Simulation summary

DFT-PBEsol predicts that Pd has a density of states within about 0.2 eV of the Fermi energy of 2.256 states/eV per atom and a mean Fermi speed of 2.759 10⁵ m/s.